With rVV10, we obtain for a sheet of ZrSn3S7Se (Pm) (1 layer) (remark: doubtful: the gap is so narrow that the bands may be inverted) a mean electron effective mass of 0.35 electron masses.
With rVV10, we obtain for γ-H₄NI a mean electron effective mass of 0.28 electron masses.
Calculations on Sr₂SnO₄ (Cmce) with PBEsol yield a mean electron effective mass of 0.39 electron masses.
With PBEsol+D3, we obtain for NaLi₃Au₄Br₈ (R3̄m) (remark: doubtful: it relaxed to a cell whose proportions differ from the given one's by over 8%) a mean electron effective mass of 0.36 electron masses.